DFT results

ZrBaP2O8 [P-3m1] | HSE06 | calculated band gap: 5.8 eV
Y2SbO2 [I4/mmm] | r²SCAN | calculated band gap: 0.0 eV
Rb4HFBr2 [P2/m] | PBEsol | calculated band gap: 3.6 eV
CaBaB2O5 [C2] | HSE06 | calculated band gap: 6.2 eV
Ga6SbAs5 [Cm] | HSE06 | calculated band gap: 0.7 eV
ZnPd2Y [Fm-3m] | HSE06 | calculated band gap: 0.0 eV
MoHfSi2C4 [P3m1], -1% isotropic strain within the (0001) plane | HSE06 | calculated band gap: 0.0 eV
CsCl-type iron monosilicide, -2% isotropic strain within the (111) plane | HSE06 | calculated band gap: 0.0 eV [experiment: unstrained FeSi (phase not stated): band gap 0.05 eV (100 to 170 K, transport gap from intrinsic conductivity, intrinsic conductivity Arrhenius fit)]
SrB2PtO6 [R-3], +2% isotropic strain within the (11-20) plane | HSE06 | calculated band gap: 3.9 eV
Zn3Mg2Te5 [I-4m2], -0.75% [110] uniaxial strain | HSE06 | calculated band gap: 2.5 eV
GaAg2Ca3 [P4/mmm] | LDA | calculated band gap: 0.0 eV
Sc2TiSiC [P4/mmm], on the lattice of Sc2TiGaC | HSE06 | calculated band gap: 0.0 eV
ScTlF6 [R-3], +3.6% [0001] uniaxial strain | r²SCAN | calculated band gap: 4.6 eV
Mg3ZnO4 [Imm2], at 4 GPa | HSE06 | calculated band gap: 4.3 eV
rock-salt magnesium selenide [Fm-3m] | LDA | calculated band gap: 1.7 eV [experiment: MgSe (zinc blende, F-43m): band gap 4.05 eV (300 K)]
strontium dioxide [C2/c], -2.25% isotropic strain within the (001) plane | DD-RSH-CAM | calculated band gap: 7.3 eV